First-principles data

| crystal | system | method | remark | charge-state transition level (0/-1) under the CBM [eV] | acceptor ionization energy (0/-1) [eV] |
|---|---|---|---|---|---|
| N on O's site in amorphous InGaZnO4 (cooled at 270 K/ps) | at an O site originally bonded to Zn at 1.93 Å, In at 2.06 Å, In at 2.13 Å | r²SCAN | a learned potential made the glass; not checked against measurements, and a related check on crystals missed; a single hole may be bound too weakly; one site in one model | -0.32 | 1.65 |